Simulation summary

1. monoclinic CaNa₂O₄Sn (No. 12), (010)-plane biaxial strain: +1.6%, cell clamped out of plane: DFT-LDA ⟨σ_∥⟩ (tension positive) 2.976 GPa
2. tetragonal Ba₂O₆TiZr (No. 99), biaxially strained by +3% in the (110) plane: GGA-PBE ⟨σ_∥⟩ (tension positive) 6.434 GPa
3. Si4Ge3Sn (Pm), +2% biaxial strain in the (001) plane, other dimensions held: GGA-PBEsol ⟨σ_∥⟩ (tension positive) 3.448 GPa
4. monoclinic As₅Ga₈In₂Sb₅ (No. 8), biaxially strained by -2% in the (001) plane: GGA-PBEsol ⟨σ_∥⟩ (tension positive) -2.272 GPa
5. tetragonal CaCu₂O₂ (No. 141), biaxially strained by +2% in the (001) plane: GGA-PBE (remark: doubtful) ⟨σ_∥⟩ (tension positive) 1.450 GPa
6. orthorhombic CuSn₄ (No. 68), biaxially strained by +1.5% in the (010) plane: GGA-PBE ⟨σ_∥⟩ (tension positive) 1.165 GPa
7. tetragonal Ba₂O₆SnTi (No. 123), biaxially strained by -1% in the (110) plane: DFT-LDA ⟨σ_∥⟩ (tension positive) -3.868 GPa
8. tetragonal PbTiO3 (P4mm), -0.5% biaxial strain in the (001) plane: SCAN ⟨σ_∥⟩ (tension positive) -0.507 GPa
9. orthorhombic BiCuS₂ (No. 62), biaxially strained by +1.2% in the (001) plane: GGA-PBE (remark: doubtful) ⟨σ_∥⟩ (tension positive) 0.638 GPa
10. tetragonal As₃Ba₂PPd₄ (No. 99), (110)-plane biaxial strain: +2%, cell clamped out of plane: GGA-PBE ⟨σ_∥⟩ (tension positive) 2.249 GPa
11. orthorhombic Au₃Cu₄ (No. 44), biaxially strained by +1% in the (001) plane: GGA-PBEsol (remark: doubtful) ⟨σ_∥⟩ (tension positive) 1.308 GPa
12. rhombohedral BiSb (bismuth antimonide) (No. 160), biaxially strained by +3% in the (11-20) plane: GGA-PBEsol ⟨σ_∥⟩ (tension positive) 2.045 GPa
13. CuInGeSe4 (I-4), +2% biaxial strain in the (001) plane: GGA-PBEsol (remark: doubtful) ⟨σ_∥⟩ (tension positive) 0.732 GPa
14. rhombohedral GeO₆SnZn₂ (No. 146), biaxially strained by +3% in the (0001) plane: GGA-PBE ⟨σ_∥⟩ (tension positive) 10.21 GPa
15. pyrochlore cadmium pyrotantalate, biaxially strained by +1.5% in the (001) plane: GGA-PBEsol ⟨σ_∥⟩ (tension positive) 4.217 GPa
16. tetragonal Ba₂O₆PbSn (No. 123), biaxially strained by +3% in the (001) plane: GGA-PBE ⟨σ_∥⟩ (tension positive) 6.289 GPa
17. rhombohedral Ga₃InO₆ (No. 146), (0001)-plane biaxial strain: +3%, cell clamped out of plane: DFT-LDA ⟨σ_∥⟩ (tension positive) 14.59 GPa
18. orthorhombic GeO₆Si₂ (No. 21), (001)-plane biaxial strain: +2%, cell clamped out of plane: r²SCAN ⟨σ_∥⟩ (tension positive) 5.035 GPa
19. tetragonal tungsten trioxide (No. 129), biaxially strained by -2% in the (001) plane: GGA-PBEsol ⟨σ_∥⟩ (tension positive) -9.070 GPa
20. rhombohedral SeTeZn₂ (No. 160), biaxially strained by -2.4% in the (0001) plane: GGA-PBEsol (remark: doubtful) ⟨σ_∥⟩ (tension positive) -2.964 GPa
21. PbSnP2 (R3m), +4.5% biaxial strain in the (0001) plane, other dimensions held: PBE+D3(BJ) ⟨σ_∥⟩ (tension positive) 3.376 GPa
22. tetragonal Cs₂AgSbI₆ (cesium silver antimony iodide) (No. 123), biaxially strained by +2.4% in the (100) plane: GGA-PBEsol ⟨σ_∥⟩ (tension positive) 0.766 GPa
23. orthorhombic AuPdSn₈ (No. 21), (001)-plane biaxial strain: +1.5%, cell clamped out of plane: GGA-PBEsol ⟨σ_∥⟩ (tension positive) 1.953 GPa
24. tetragonal NbO₈Si₂Zr (No. 119), biaxially strained by -3% in the (110) plane: GGA-PBEsol ⟨σ_∥⟩ (tension positive) -9.553 GPa